[r2SCAN with independent particles and HSE06's gap, at 589 nm] IrAg2LiF6 in R-3, gap: HSE06, wavelength: 589, thickness: 500: refractive index at 589 nm, if that lies below the direct gap = 1.77, birefringence at 589 nm, if that lies below the direct gap = 0.009
[PBE with independent particles and HSE06's gap, at 589 nm] monoclinic Tb2O3, gap: HSE06, wavelength: 589, thickness: 500 (remark: 4f levels left out): refractive index at 589 nm, if that lies below the direct gap = 2.05, birefringence at 589 nm, if that lies below the direct gap = 0.043
[r2SCAN+rVV10 with independent particles and HSE06's gap, at 589 nm] K2P2S6 in Immm, gap: HSE06, wavelength: 589, thickness: 500: refractive index at 589 nm, if that lies below the direct gap = 2.21, birefringence at 589 nm, if that lies below the direct gap = 0.259
[r2SCAN with independent particles and HSE06's gap, at 589 nm] EuB2O3F2 in P31m, gap: HSE06, wavelength: 589, thickness: 500: refractive index at 589 nm, if that lies below the direct gap = 1.67, birefringence at 589 nm, if that lies below the direct gap = 0.008
[r2SCAN with independent particles and HSE06's gap, at 589 nm] Ag5Hg2Cl9 in C2/m, gap: HSE06, wavelength: 589, thickness: 500: refractive index at 589 nm, if that lies below the direct gap = 2.06, birefringence at 589 nm, if that lies below the direct gap = 0.238
[r2SCAN+rVV10 with independent particles and HSE06's gap, at 589 nm] PbCO3 in R3m, gap: HSE06, wavelength: 589, thickness: 500: refractive index at 589 nm, if that lies below the direct gap = 2.06, birefringence at 589 nm, if that lies below the direct gap = 0.261
[r2SCAN with independent particles and HSE06's gap, at 589 nm] Bi2GeTeO8 in P-1, gap: HSE06, wavelength: 589, thickness: 500: refractive index at 589 nm, if that lies below the direct gap = 2.25, birefringence at 589 nm, if that lies below the direct gap = 0.082
[r2SCAN with independent particles and HSE06's gap, at 589 nm] Ta2CaO6 in Pmc21, gap: HSE06, wavelength: 589, thickness: 500: refractive index at 589 nm, if that lies below the direct gap = 2.13, birefringence at 589 nm, if that lies below the direct gap = 0.021
[r2SCAN+rVV10 with independent particles and HSE06's gap, at 589 nm] AuLu2KO4 in P-3m1, gap: HSE06, wavelength: 589, thickness: 500: refractive index at 589 nm, if that lies below the direct gap = 2.20, birefringence at 589 nm, if that lies below the direct gap = 0.186
[r2SCAN with independent particles and HSE06's gap, at 589 nm] α-AlBaF5, gap: HSE06, wavelength: 589, thickness: 500: refractive index at 589 nm, if that lies below the direct gap = 1.48, birefringence at 589 nm, if that lies below the direct gap = 0.009
[r2SCAN+rVV10 with independent particles and HSE06's gap, at 589 nm] Al2BaSe4 in I422, gap: HSE06, wavelength: 589, thickness: 500: refractive index at 589 nm, if that lies below the direct gap = 2.31, birefringence at 589 nm, if that lies below the direct gap = 0.082
[r2SCAN with independent particles and G0W0's gap, at 589 nm] Th2YSiN5 in Pna21, gap: G0W0, wavelength: 589, thickness: 500: refractive index at 589 nm, if that lies below the direct gap = 2.78, birefringence at 589 nm, if that lies below the direct gap = 0.027
[r2SCAN with independent particles and HSE06's gap, at 589 nm] BaCdAu2(CN)6 in P1, gap: HSE06, wavelength: 589, thickness: 500: refractive index at 589 nm, if that lies below the direct gap = 1.89, birefringence at 589 nm, if that lies below the direct gap = 0.235
[r2SCAN with independent particles and HSE06's gap, at 589 nm] SrCu2O2 in I41/amd, gap: HSE06, wavelength: 589, thickness: 500: refractive index at 589 nm, if that lies below the direct gap = 2.35, birefringence at 589 nm, if that lies below the direct gap = 0.078
[r2SCAN+rVV10 with independent particles and HSE06's gap, at 589 nm] ordered HgBr0.5Cl0.5 in I4mm, gap: HSE06, wavelength: 589, thickness: 500: refractive index at 589 nm, if that lies below the direct gap = 2.46, birefringence at 589 nm, if that lies below the direct gap = 0.730
[r2SCAN+D4 with independent particles and HSE06's gap, at 589 nm] GaGe2Br7 in P-1, gap: HSE06, wavelength: 589, thickness: 500: refractive index at 589 nm, if that lies below the direct gap = 2.17, birefringence at 589 nm, if that lies below the direct gap = 0.076
[r2SCAN with independent particles and HSE06's gap, at 589 nm] Lu2TiO5 in C2/m, gap: HSE06, wavelength: 589, thickness: 500: refractive index at 589 nm, if that lies below the direct gap = 2.11, birefringence at 589 nm, if that lies below the direct gap = 0.042
[r2SCAN+D4 with independent particles and HSE06's gap, at 589 nm] AuBr in Cmcm, gap: HSE06, wavelength: 589, thickness: 500: refractive index at 589 nm, if that lies below the direct gap = 2.32, birefringence at 589 nm, if that lies below the direct gap = 0.585
[r2SCAN with independent particles and HSE06's gap, at 589 nm] Li2C2O4 in P-1, gap: HSE06, wavelength: 589, thickness: 500: refractive index at 589 nm, if that lies below the direct gap = 1.63, birefringence at 589 nm, if that lies below the direct gap = 0.361
[r2SCAN+U with independent particles and HSE06's gap, at 589 nm] VFe3O6 in R3, gap: HSE06, wavelength: 589, thickness: 500: refractive index at 589 nm, if that lies below the direct gap = 2.97, birefringence at 589 nm, if that lies below the direct gap = 0.106
[PBE with independent particles and HSE06's gap, at 589 nm] DyLuS3 in R3, gap: HSE06, wavelength: 589, thickness: 500 (remark: 4f levels left out): refractive index at 589 nm, if that lies below the direct gap = 2.55, birefringence at 589 nm, if that lies below the direct gap = 0.071
[r2SCAN+rVV10 with independent particles and HSE06's gap, at 589 nm] CsLuHf2O6 in Immm, gap: HSE06, wavelength: 589, thickness: 500: refractive index at 589 nm, if that lies below the direct gap = 1.84, birefringence at 589 nm, if that lies below the direct gap = 0.092
[r2SCAN with independent particles and HSE06's gap, at 589 nm] KLaO2 in R-3m, gap: HSE06, wavelength: 589, thickness: 500: refractive index at 589 nm, if that lies below the direct gap = 1.87, birefringence at 589 nm, if that lies below the direct gap = 0.100
[r2SCAN with independent particles and HSE06's gap, at 589 nm] ThLi2N2 in P-3m1, gap: HSE06, wavelength: 589, thickness: 500: refractive index at 589 nm, if that lies below the direct gap = 2.54, birefringence at 589 nm, if that lies below the direct gap = 0.272